Calculated properties

Crystal & Symmetry & Case & Method & Remark & ⁹¹Zr isotropic hyperfine coupling constant [MHz] \\
\hline
monoclinic zirconium oxide & - & Si incorporated on the Zr sublattice (SiZr), charge +1, spin 1/2, about C1 symmetry, nucleus: Zr with 7 O at 2.03 to 2.29 Å, 2.12 Å from the atom with the most spin & r2SCAN on HSE06 geometries & the isotropic part is numerically unsure by about 3 MHz; the isotropic part lacks core polarization; in a test radical the isotropic part was over 25% off the all-electron value & 10.3 \\
HfZrO4 & Pc & vacancy of Hf, polar orthorhombic phase, Hf and Zr in alternate (001) planes, charge -1, spin 1/2, about C1 symmetry, nucleus: Zr with 7 O at 2.07 to 2.42 Å, 3.26 Å from the atom with the most spin & PBEsol on HSE06 geometries & the state is in doubt; the isotropic part is numerically unsure by about 3 MHz; the isotropic part lacks core polarization & 3.67 \\